Calculated properties

- VNi₃(001) on top of In₂S₃(001): r2SCAN+rVV10 with HSE06 band edges (remark: this method failed a lab check: a barrier's change between two metals on one substrate) n-type barrier height 0.281 eV, p-type barrier height 1.65 eV
- P63/mmc K3P(0001) on Pm-3m BaSnO3(100): r2SCAN+rVV10 work of separation per unit area 1.63 J m-2, shortest film–substrate distance 2.61 Å, dipole-induced potential shift at the interface -2.89 eV
- β-Ga₁.₇₅In₀.₂₅O₃/β-Ga₂O₃ heterojunction, strained to β-Al₀.₅In₀.₅GaO₃ (010): a dielectric-dependent hybrid with spin–orbit coupling (remark: this method failed a lab check: barrier for holes) valence band offset ΔE_v (positive if lower in β-Ga₂O₃) -0.0805 eV
- PrMg(100) deposited on Cu(100), lattice match 2: r2SCAN+rVV10 work of separation per unit area 2.43 J m-2, shortest film–substrate distance 2.70 Å, contact potential difference Φ(PrMg) − Φ(Cu) -1.89 eV
- Pmc21 AlInN2(010) [wurtzite (10-10)] on Pbca HfO2(010): r2SCAN+rVV10 work of separation per unit area 1.91 J m-2, shortest film–substrate distance 2.10 Å
- Mo₃Al gate electrode on amorphous ZrO₂: r2SCAN (remark: a learned potential made the glass; this method failed a lab check: effective work function on HfO₂) effective metal work function 3.94 eV
- RaCu2O2 (I41/amd): HSE06 computed direct band gap 2.60 eV, computed E_g^SOC 2.57 eV
- SrO(100) deposited on tetragonal ZrO₂(100), lattice match 3: r2SCAN+rVV10 work of separation per unit area 1.91 J m-2, shortest film–substrate distance 2.22 Å, dipole-induced potential shift at the interface -2.42 eV